Calculated properties

compound & symmetry & functional & permittivity at 633 nm (ε1) & permittivity at 633 nm (ε2) \\
\hline
Ti6CP2 & P-62m, hexagonal & DFT (r2SCAN) & -3.5 & 31 \\
V3Ru4Cu & R-3m & DFT (r2SCAN) & 6.7 & 48 \\
InPdTe & F-43m, cubic & DFT (r2SCAN) & 21 & 12 \\
Ga3PdBa2Ge4 & P-4m2, tetragonal & DFT (r2SCAN) & -4.0 & 19 \\
NbTi2Si & P4/mmm, tetragonal & DFT (r2SCAN) & -1.4 & 27 \\
Ni12Mg2P7 & P-3, trigonal & DFT (r2SCAN) & -1.4 & 17 \\
Bi4Mg2Sr3 & C2/m, monoclinic & r2SCAN+rVV10 & 8.0 & 7.3 \\
PdAsTe4 & P2/m, monoclinic & r2SCAN+rVV10 & -1.3 & 25 \\
Bi2AuPd2 & Immm, orthorhombic & DFT (r2SCAN) & -7.3 & 24 \\
Sn3Ir9Y3Si2 & P-62m, hexagonal & DFT (r2SCAN) & 2.4 & 17 \\
YScPd & Pnma & DFT (r2SCAN) & -2.6 & 15 \\
Bi4Ti & P4/mcc, tetragonal & r2SCAN+rVV10 & -0.48 & 30 \\
Mn2FeIr & I-4m2 & DFT (r2SCAN) & 3.4 & 27 \\
Au2RhY & P4/mmm, tetragonal & DFT (r2SCAN) & -3.0 & 30 \\
CuPdRhHf & F-43m, cubic & DFT (r2SCAN) & -1.7 & 17 \\
Pd3Cu3Au2 & Pmmm & DFT (r2SCAN) & -8.9 & 16 \\